Simulation summary

According to DFT-HSE06, an Ag(i) center in α-quartz silica (charge +2, spin 1/2, about C2 symmetry, nucleus: Si with 4 O at 1.59 to 1.66 Å, 3.36 Å from the atom with the most spin, mean of 2 alike) (remark: the isotropic part lacks core polarization) has a weakest principal silicon-29 hyperfine coupling of 1.89 MHz, a ²⁹Si hyperfine parameter A_2 (principal values ordered by magnitude) of 2.57 MHz and a ²⁹Si principal hyperfine coupling constant of largest magnitude of 2.82 MHz.